Calculated properties

r2SCAN+rVV10 gives a-Y₃₆.₂Hf₃.₁O₆₀.₆ (remark: a learned potential made the glass) a density ρ of 5.496 g/cm^3, a Young's modulus E of 118 GPa, a mean coordination of the cations of 6.10, a bond length averaged over all bonds of 2.273 Å and an energy of formation of -3.81 eV per atom.
r2SCAN with HSE06's shift gives a-Hf–Sc–O–N (35.5 at.% Hf, 3.5 at.% Sc, 30.5 at.% O and 30.5 at.% N) (remark: a learned potential made the glass) a theoretical Tauc bandgap Eg of 3.16 eV and a refractive index at 633 nm of 2.481.
r2SCAN+rVV10 predicts that a-GeSbSe (atomic ratio Ge:Sb:Se = 25:35:40) (remark: a learned potential made the glass) has a density ρ of 5.258 g/cm^3, a Young's modulus E of 28.4 GPa, an average atomic coordination of 2.92, a bond length averaged over all bonds of 2.615 Å and an energy of formation of -0.0628 eV per atom.
r2SCAN+rVV10 gives a-GeSbTeS (atomic ratio Ge:Sb:Te:S = 34:9:36:21) (remark: a learned potential made the glass) a density ρ of 4.901 g/cm^3, a Young's modulus E of 23.8 GPa, an average atomic coordination of 2.81, a bond length averaged over all bonds of 2.592 Å and an energy of formation of -0.0471 eV per atom.
r2SCAN with HSE06's shift gives amorphous In70Mg20Sn10 oxide (remark: a learned potential made the glass) a refractive index at 633 nm of 2.055.
r2SCAN with HSE06's shift gives a-GeTeSe (atomic ratio Ge:Te:Se = 12:44:44) (remark: a learned potential made the glass; this method failed a lab check: Tauc gap, between like materials) a theoretical Tauc bandgap Eg of 0.838 eV.
r2SCAN+rVV10 gives amorphous Ge50Se29Te21 (remark: a learned potential made the glass) a density ρ of 5.109 g/cm^3, a Young's modulus E of 29.3 GPa, an average atomic coordination of 3.00, a bond length averaged over all bonds of 2.580 Å and an energy of formation of -0.0374 eV per atom.
r²SCAN gives CoNbB metallic glass (atomic ratio Co:Nb:B = 68:9:23) (remark: a learned potential made the glass) a density ρ of 8.326 g/cm^3, a bond length averaged over all bonds of 2.430 Å and an energy of formation of -0.0266 eV per atom.
r2SCAN+rVV10 gives a-GeAsS (atomic ratio Ge:As:S = 44:25:31) (remark: a learned potential made the glass) a density ρ of 4.237 g/cm^3, a Young's modulus E of 44.0 GPa, an average atomic coordination of 3.14, a bond length averaged over all bonds of 2.404 Å and an energy of formation of -0.0583 eV per atom.
r2SCAN+rVV10 predicts that a-Si–O–N (36.2 at.% Si, 46.6 at.% O and 17.2 at.% N) (remark: a learned potential made the glass) has a density ρ of 2.531 g/cm^3, a Young's modulus E of 114 GPa, a mean coordination of the cations of 3.99, a bond length averaged over all bonds of 1.662 Å and an energy of formation of -2.36 eV per atom.
r2SCAN with HSE06's shift gives a-Ga₂₄.₈In₁₅.₂O₆₀ (remark: a learned potential made the glass) a refractive index at 633 nm of 1.980.
a learned potential predicts that a-Mg₂₄.₇Si₁₆.₈O₅₈.₄ has a density ρ of 2.732 g/cm^3, an atomic density of 81.90 atoms/nm³ and an average cation CN of 4.512.